Computed values

Compound; Symmetry; System; Theory; Surface energy σ [J/m2]
BaPtIn2; #63; (010)-oriented surface; r²SCAN; 0.61
TiCu3; #129; (001)-oriented surface; r²SCAN; 1.73
AgBi7Ge8Te20; #1; (001)-oriented surface; r2SCAN+rVV10; 0.17
SrIr4Ge6; #121; (310)-oriented surface; r²SCAN; 1.31
RbCdAuS2; #54; (212)-oriented surface; r²SCAN; 0.36
Co4Ni; I4/m; (121) surface; r²SCAN; 2.27
KRhCd3; #74; (101)-oriented surface; r2SCAN+rVV10; 0.69
Zr2Ti3Os; #166; (01-12)-oriented surface; r²SCAN; 2.15